Compound  Case  Method  Remark  E_seg,min (bulk interstitial reference in RuAl, negative = bound) [eV]
interstitial F at the coincidence interface of RuAl(110) with Ti(0001)  one solute atom per 1.26 nm², matched at 10:18 surface cells, rotated by 5.3°, Ti strained by -2.2% and -4.2%  r2SCAN  not checked against measurements; an idealized interface, with no sites tried inside the Ti; a lower, rearranged form isn't counted; it has slipped into the other material's first layer  -4.07